{"formula": "α-cristobalite SiO2", "sg": "P41212", "case": "neutral F interstitial, 24-atom cell, O-rich", "xc": "PW91", "remark": "doubtful: it includes the strain energy of another functional's geometry", "formation energy E_f [eV]": 0.4}
{"formula": "tetragonal CoNiAl2", "sg": "P4/mmm, #123", "case": "(110) face, 11.9 Å thick film", "xc": "DFT (PBE)", "remark": "doubtful: it includes the strain energy of another functional's geometry", "γ_surf [J m-2]": 1.7}